{"formula": "ferroelectric orthorhombic HfO2", "case": "F_O–N_O complex, charge -1, spin 1/2, on the O site with 3 Hf at a mean 2.10 Å and the O site with 4 Hf at a mean 2.18 Å, about C1 symmetry, nucleus: Hf with 7 O at 2.06 to 2.20 Å, 3.3 Å from the atom with the most spin", "xc": "r2SCAN on HSE06 geometries", "remark": "hardly checked against measurements for such a metal; this charge is never the stable one; the electron may be partly the host's own; the orbital term is left out, and may be large; the isotropic part lacks core polarization", "isotropic component of the ¹⁷⁷Hf hyperfine tensor [MHz]": -15.8, "¹⁷⁷Hf anisotropic hyperfine parameter b (A∥ = a + 2b) [MHz]": 1.92}